First-principles data

[HISS] HfTi2S4Se2 in P-3m1: theoretical energy band gap = 0.83 eV
[DFT-PBEsol] Al₂CuNi in No. 187: Debye temperature from elastic wave velocities = 494.4 K
[HSEsol] ordered In₀.₅Ga₀.₅N in No. 115 (remark: doubtful: it includes the strain energy of another functional's geometry): mixing energy relative to GaN and InN in the F4̄3m structure = 51.00 meV atom⁻¹
[rVV10] TaRbSI₄ in No. 5: shear modulus (VRH average) = 10.47 GPa, VRH Young's modulus = 26.11 GPa, Poisson's ratio (Voigt–Reuss–Hill average) = 0.247, polycrystalline longitudinal sound velocity = 2.458 km s⁻¹, isotropic aggregate VS = 1.425 km s⁻¹
[DFT-r2SCAN] CdPb₄STe₄ in No. 160, shear strain of +2.4% between the [112̄0] and [11̄00] directions: theoretical minimum direct energy gap = 1.011 eV
[DFT-PBEsol] MgRb₂GeTe₄ in No. 121, ε_biax = +1.6% in the (100) plane, all other strains zero: lowest optical phonon frequency at Γ (imaginary shown as negative) = 43.07 cm⁻¹
[DFT-PBEsol] Sn₂ReZrS₈ in No. 12: formation enthalpy = -0.65 eV per atom
[DFT-PBEsol] CuIr₂Ru in No. 123 (remark: without LO-TO splitting): ω_max(Γ) = 243 cm⁻¹
[DFT (LDA)] YNi4In in F-43m: theoretical energy band gap = 0.00 eV
[r²SCAN+SOC] ordered Ba₀.₅Sr₁.₅Zn₀.₅Cd₀.₅ in No. 38: formation enthalpy = -0.18 eV per atom
[DFT-r2SCAN] ZrHf₂CN₂ in No. 156: cell length a = 3.248 Å, lattice constant c = 7.945 Å, ρ_calc = 11.17 g/cm³, mean nearest-neighbour distance = 2.259 Å
[DFT-HSE06] B₃AlP₂Sb₂ in No. 156: theoretical energy band gap = 0.63 eV
[r²SCAN+SOC] Al₃TaZr₅C₃ in No. 8: volume per atom = 16.7 Å^3/atom
[r²SCAN+D3(BJ)] Cu2TeI6 in R-3: lowest optical phonon frequency at Γ (imaginary shown as negative) = 35.05 cm⁻¹
[DFT-PBEsol] Ga₂InTi₃ in No. 123: lowest optical phonon frequency at Γ (imaginary shown as negative) = 88.91 cm⁻¹, 300 K lattice-scattering resistivity in the basal plane = 12.84 micro-ohm cm, phonon-limited resistivity along the c axis at room temperature = 53.69 micro-ohm cm, EPC constant λ = 0.264, conduction-electron mean free path at room temperature = 7.043 nm
[DFT-HSE06] Co₂FeVTa₂ in No. 12: theoretical energy band gap = 0.00 eV